According to r2SCAN, C5 Mo1 Ti4 (space group R3̄m) has an a-axis lattice constant of 3.055 angstrom and a unit cell dimension c of 37.67 angstrom.
At the PBEsol level, the (010) surface plane of Ge1 In1 Te3 (space group P2₁/m) (d_slab = 10.6 Å) shows a WF of 5.0 eV.
At the HSEsol level, a neutral N interstitial in BaAg3Sb2 (space group P-1) (24-atom cell) shows a density of states N(E) averaged over approximately E_F ± 0.4 eV of 0.170 states/eV per atom.
At the SCAN0 level, Ba1 Cs2 F2 Sr1 Te2 (space group P4mm) (remark: doubtful: the cell and its end members may not have kept one structure) shows an enthalpy of mixing ΔH_mix from the P4/nmm end members CsBaTeF and CsSrTeF of 5.047 meV/atom.
At the r2SCAN level, a neutral Ir antisite on the Al site (IrAl) in Al1 Ga3 Ir4 (space group P4/mmm) (supercell of 32 atoms) shows a mean radial displacement of the defect's first coordination shell (positive outward) of 0.070 angstrom and a maximum host-atom displacement Δr_max of 0.104 angstrom.
At the vdW-DF-C09 level, Al1 Mg2 Pd1 (space group P6₃/mmc) (remark: doubtful: it includes the strain energy of another functional's geometry) shows a formation energy per atom of -0.5 eV/atom.
According to mBEEF, Ag2 Hg1 Se3 Si1 Te1 (space group Cm) (remark: doubtful: it includes the strain energy of another functional's geometry) has a formation energy per atom of -0.3 eV/atom.
According to PET-OMat-S (machine-learned potential), Bi1 Ga4 P1 Sb2 (space group P4̄2m) has a formation energy per atom of -0.1 eV/atom.